## PbBe(OH)4 (P21), compare: mixture
PBEsol against the same mixture results
E(compound) − E(competing-phase mixture) in PBEsol: 46 meV per atom

## KLi2P (R-3m)
r2SCAN results
mass per unit volume: 1.58 g/cm3
formation energy with respect to competing phases: -11 meV per atom
E_coh: 2.51 eV/atom